Computed values

crystal  symmetry  system  theory  result  experiment
B1 MgSe  -  -2.25% uniaxial strain along [111]  PET-MAD-S 1.6 (machine-learned potential)  volume 20.3 Å³/atom  -
cubic AsNb$_{3}$  Pm-3n  -  BEEF-vdW  calculated band gap 0.00 eV  AsNb3 (Ti3P type, P42/n): band gap 0 eV (a metal, no gap)
monoclinic InNi$_{4}$Sb  C2/m  -  GGA-PBEsol  lowest optical phonon at the zone centre (negative if imaginary) -72.82 cm⁻¹  -
cubic IrNbTa$_{2}$  Fm-3m  -  HSE12s  lowest optical phonon at the zone centre (negative if imaginary) 148.8 cm⁻¹  -
cubic Mo$_{3}$P  Pm-3n  on the lattice of V3P  GGA-PBEsol  electron-phonon coupling constant λ 0.549; electrons' mean free path at 300 K 7.109 nm  -
monoclinic Cu$_{4}$S$_{6}$SiSn  Cm  -1.2% biaxial strain in the (001) plane  HSE  lowest optical phonon at the zone centre (negative if imaginary) 62.07 cm⁻¹  -
WC-type BRu  -  -1% biaxial strain in the (10-10) plane  SCAN  volume 9.8 Å³/atom  -
YIn2AlN4  Pmm2  -  HISS  volume 14.3 Å³/atom  -